| compound | space group | system | observed | method | remark | result |
|---|---|---|---|---|---|---|
| Ag2HgGeS2Te2 | Fmm2 | - | - | r2SCAN+SOC | - | ΔE_f -0.19 eV/atom |
| Mg2Y2LuIn | P-3m1 | ε_biax = +1.5% in the (0001) plane | - | r²SCAN | - | DOS near E_F (about ±0.2 eV) 0.730 states/eV per atom; strain-induced change in total energy 5.148 meV/atom; average in-plane stress (σ_xx + σ_yy)/2 (tensile > 0) 1.999 GPa |
| Hg3Ga3Sb2AsTe3 | Cm | - | - | r²SCAN | - | mean nearest-neighbour (NN) distance of antimony for a coordination number of 4 2.711 Å; mean nearest-neighbour (NN) distance of arsenic for a coordination number of 4 2.539 Å |
| Ti3MoSi2 | Fmm2 | - | - | GGA-PBEsol | - | softest optical mode frequency at q = 0 (negative if unstable) 163.7 1/cm; EPC constant λ 0.417; mean free path of electrons at 300 K 3.546 nm |
| TaVGe2Si2 | Amm2 | - | - | PBEsol+DMFT | - | largest paramagnetic-state d-shell local moment at long times 0.198 Bohr magnetons; largest equal-time local magnetic moment of any d shell 1.886 Bohr magnetons; ratio of the quasiparticle effective mass to the band mass 1.152 |
| RbVCl6 | F-43m | - | - | r²SCAN | - | softest optical mode frequency at q = 0 (negative if unstable) 28.46 1/cm |
| Pb2MgSSe2 | Imm2 | +0.75% uniaxial deformation along [100] | - | HSE | - | calculated minimum direct energy gap 1.709 eV |
| Au3PSe4 | Pmn21 | - | - | r²SCAN | without LO-TO splitting | highest phonon wavenumber at q = 0 (without LO–TO splitting) 390 1/cm |
| TiMoNi2Zn2 | P-3m1 | - | - | r²SCAN | - | ΔE_f -0.21 eV/atom |
| Ca3HgZn2Te6 | P3m1 | - | - | GGA-PBEsol | - | directionally averaged hole effective mass (harmonic mean) 0.209 m₀ |
| In4GaAsSb4 | R3m | - | - | GGA-PBEsol | - | bulk modulus B 46 GPa |
| 15R-ZnS | - | ε_biax = +0.8% in the (0001) plane | unstrained ZnS (zinc-blende, F-43m): band gap 3.67 eV (298 K, direct, optical absorption) | HSE | - | calculated VBM–CBM gap 3.42 eV |
| RbOsF6 | R-3 | - | - | MS0 | - | volume 16.2 A^3/atom |
| VNb2C2 | R-3m | - | - | r2SCAN+D3(BJ)+SOC | - | volume 11.9 A^3/atom |
| Cu2SnSiP4 | I-4 | - | - | MACE-MPA-0 (machine-learned potential) | - | softest optical mode frequency at q = 0 (negative if unstable) 80.74 1/cm |
| Al4GaN5 | Immm | - | - | DD-PBE0 | - | calculated minimum direct energy gap 5.178 eV |